crystal, space group, case, method, surface energy [J/m2]
(10-10)-oriented trigonal Cu2SnBi surface, "P-3m1, #164", 11.0 Å slab, MACE-MPA-0 (machine-learned potential), 0.52
(0 1 0)-oriented monoclinic ordered Mg0.2Zn0.8Se0.8Te0.2 surface, "Cm, #8", 4.1 Å slab, PBEsol, 0.33